crystal	case	functional	oxygen–lanthanum bond distance in the defect center [Å]
fluorite CaF₂	(La_Ca–O_F) defect complex, charge state 0, C_3v symmetry	RPBE at r2SCAN's lattice	2.176